Within WC, GaInTe5 [I-4, tetragonal] is found to have a hole effective mass (harmonic mean over directions) of 0.296 mₑ.